Within r2SCAN meta-GGA, Ti3BN in Pnma (species: O2) is found to have a −ΔE_rxn for O2 uptake of 11.05 eV per molecule and a relative mass taken up as O2 in the first step of 2.4 %. RhPt5Ge2 in P-1 (species: O2) was studied in r2SCAN meta-GGA, where its −ΔE_rxn for O2 uptake equals 4.17 eV per molecule and its relative mass taken up as O2 in the first step equals 2.6 %. Within r2SCAN meta-GGA, LiTa3Os4 in I4/mmm (species: O2) is found to have a −ΔE_rxn for O2 uptake of 9.18 eV per molecule and a relative mass taken up as O2 in the first step of 1.4 %. Ti3O in Pmma (species: O2) was studied in r2SCAN meta-GGA, where its −ΔE_rxn for O2 uptake equals 11.28 eV per molecule and its relative mass taken up as O2 in the first step equals 5.0 %. Within r2SCAN meta-GGA, TbNiP in P63/mmc (species: O2) is found to have a −ΔE_rxn for O2 uptake of 9.93 eV per molecule and a relative mass taken up as O2 in the first step of 2.1 %. Within r2SCAN meta-GGA, TiNb3Re2B4 in Amm2 (species: O2) is found to have a −ΔE_rxn for O2 uptake of 8.44 eV per molecule and a relative mass taken up as O2 in the first step of 1.7 %. Within r2SCAN meta-GGA, platinum digermanide (PtGe2) in Pnnm (species: O2 Si) is found to have a −ΔE_rxn for O2 uptake of 5.42 eV per molecule, a relative mass taken up as O2 in the first step of 4.7 %, a −ΔE_rxn with Si(s) of 0.34 eV per Si atom and a weight gain in the first step of silicon uptake of 8.3 %. Y4Rh3Pt9 in Pm-3m (species: O2) was studied in r2SCAN meta-GGA, where its −ΔE_rxn for O2 uptake equals 9.53 eV per molecule and its relative mass taken up as O2 in the first step equals 1.0 %.